First-principles data

compound & case & method & remark & result \\
\hline
diamond cubic Si & Y substitutional & r²SCAN & may be far off, from a poor partition & Bader charge on Y for defect charge state q = +1 1.59 e; Bader charge on Y for defect charge state q = 0 1.62 e; Bader charge on Y for defect charge state q = -1 1.64 e \\
a-SiO$_{2}$ (4.1 OH/nm²) & MoF6 adsorbed on a full inhibitor layer of trimethoxy(propyl)silane (bound by Si(nPr)(OMe)3 + H* → SiC5H13O2* + CH4O; 2.8 per nm²), less one molecule per cell,, 1.45 nm² cell, gas at 10 Pa & transition-state theory on rev-vdW-DF2//r2SCAN+rVV10 & not checked against measurements; one patch of a glass that a learned potential made; the slab has a lower form; with estimated vibrations & log10(equilibrium coverage) of the molecularly adsorbed species at 400 °C, as a fraction of sites and with reactions neglected -9.0 \\
the first transition state in the aqueous cleavage of the Zr-N bond of ZrF3-NHZr(OH)3 (a cluster model of the oxidised surface of a nitride of Zr) by HF with H3O⁺ & 3 further explicit waters, etchant at 1 mol/L, its parts already together, a path on which the metal first binds the new group; at this point: Zr-F forms & ωB97M-V/SMD//B3LYP-D4 & - & WBI of the Zr–N bond to the leaving group 0.48; IAO atomic charge at the Zr centre 1.90 e; net atomic charge of the leaving N from IAO population analysis -0.96 e; Wiberg bond index of the forming Zr–F bond 0.06 \\
amorphous In-Ga-Zn oxide (In:Ga:Zn = 2:2:1) & O atom (bonded to 2 Ga and 1 Zn; 3.61 Å from the defect) at interstitial H (charge -1; as H on metal; nearest metals Zn at 1.6 Å, In at 2.3 Å, In at 2.6 Å, Ga at 3.4 Å and In at 3.6 Å) & r²SCAN & such values missed their lab check; a learned potential made the glass; usually not the lowest form at this charge & oxygen-17 quadrupolar coupling C_Q 4.97 MHz; EFG asymmetry parameter η 0.60 \\